{"compound": "Rh", "space_group": "Fm-3m", "system": "neutral B interstitial, 27-atom cell, from the pure elements", "method": "DFT (PBEsol)", "formation energy [eV]": -0.04}
{"compound": "Sn2SSe3", "space_group": "Pm, #6", "system": "neutral native selenium interstitial, 24-atom cell, from the pure elements", "method": "PBE+D3(BJ)", "formation energy [eV]": 1.25}